Rb2MgZn2Si2H10 (space group C2/c) by DFT (r2SCAN) -> formation energy -0.16 eV per atom
LiHf2Ti4C3S6 (space group C2/m) by DFT (r2SCAN) -> formation energy -1.35 eV per atom
La6Y13Pt45 (space group R3m) by DFT (r2SCAN) -> formation energy -1.00 eV per atom
cubic Hf₂CoN₄ (space group Fd3̄m) by DFT (r2SCAN) -> formation energy -0.82 eV per atom
rhombohedral BaTh₂C₂N₆ (space group R3̄m) by DFT (r2SCAN) -> formation energy -1.26 eV per atom
triclinic Zn₂Hf₂N (space group P1̄) by DFT (r2SCAN) -> formation energy -0.79 eV per atom
hexagonal MoTlSe₂ (space group P6₃/mmc) by r2SCAN+rVV10 -> formation energy -0.52 eV per atom
pyrochlore NbTlO₃ by DFT (r2SCAN) -> formation energy -2.33 eV per atom
NdCuO3 (space group Pnma) by r2SCAN+U -> formation energy -2.21 eV per atom
orthorhombic InSm₃S₆ (space group Pnnm) by DFT (r2SCAN) -> formation energy -2.01 eV per atom
rhombohedral Hf₃MgAg₂Se₈ (space group R3̄m) by hybrid DFT (HSE06) -> formation energy -1.21 eV per atom
orthorhombic PdBaO₂ (space group Pnma) by DFT (r2SCAN) -> formation energy -1.82 eV per atom
hexagonal HgCaC₄ (space group P6/mmm) by r2SCAN+rVV10 -> formation energy -0.19 eV per atom
LiVO3 (space group Pca21) by r2SCAN+U -> formation energy -2.41 eV per atom
hexagonal TiLa₂₅ (space group P6₃/m) by DFT (r2SCAN) -> formation energy 0.02 eV per atom
monoclinic Ga₅Zn₂₂Ni₂₈Na (space group C2/m) by DFT (r2SCAN) -> formation energy -0.25 eV per atom
tetragonal BeY₂B₂O₇ (space group P4̄2₁m) by DFT (r2SCAN) -> formation energy -3.30 eV per atom
orthorhombic Pb₄GaInCu₂ (space group Ima2) by DFT (r2SCAN) -> formation energy 0.06 eV per atom
chalcopyrite-type SnZnP₂ by r2SCAN+rVV10 -> formation energy -0.27 eV per atom [lab value: formation enthalpy -86.6 kJ/mol]
monoclinic Y₂SrF₈ (space group C2/m) by r2SCAN0 -> formation energy -4.52 eV per atom
monoclinic MoWO₆ (space group P2₁/c) by r2SCAN+rVV10 -> formation energy -2.16 eV per atom
orthorhombic Cu₄TeSe₅ (space group Pmmn) by DFT (r2SCAN) -> formation energy -0.07 eV per atom
hexagonal Hf₅RbN₆ (space group P6̄m2) by DFT (r2SCAN) -> formation energy -1.71 eV per atom
rhombohedral Mo₆Mg₃PbO₁₆ (space group R3̄m) by DFT (r2SCAN) -> formation energy -2.25 eV per atom
trigonal Cd₃V₁₄C₇ (space group P3̄m1) by DFT (PBEsol) -> formation energy -0.44 eV per atom
trigonal Y₇Na₂ (space group P3̄m1) by r2SCAN+rVV10 -> formation energy 0.06 eV per atom
trigonal Ga₁₀Ni₁₇Ba₃ (space group P3̄m1) by DFT (r2SCAN) -> formation energy -0.30 eV per atom
orthorhombic PtNi₂Si₆ (space group Immm) by DFT (r2SCAN) -> formation energy -0.36 eV per atom
monoclinic ScMgLaSrLi₂N₄ (space group P2₁) by DFT (r2SCAN) -> formation energy -1.13 eV per atom
trigonal Al₂CdS₄ (space group P3̄m1) by r2SCAN+rVV10 -> formation energy -1.07 eV per atom
trigonal Al₂Mg₂Te₂S₃ (space group P3̄m1) by r2SCAN+rVV10 -> formation energy -1.16 eV per atom
orthorhombic Co₂Ti₄Ge₃ (space group Amm2) by DFT (r2SCAN) -> formation energy -0.56 eV per atom